Calculated properties

[AM05] RhNb [No. 123], Nb-site Mn, 1/16 substitution (remark: doubtful: it includes the strain energy of another functional's geometry): substitution energy E_sub = 0.40 eV
[r2SCAN+rVV10] tiemannite (HgSe), Hg-site Re, 1/16 substitution (remark: doubtful): substitution energy E_sub = 2.61 eV
[PBEsol+D3(BJ)] ZnAs2 (001) [No. 96], 19.3 Å thick film: ionization potential = 4.58 eV
[PET-OMat-S (machine-learned potential)] SnAu2Er [No. 139]: volume per atom = 21.5 Å³ per atom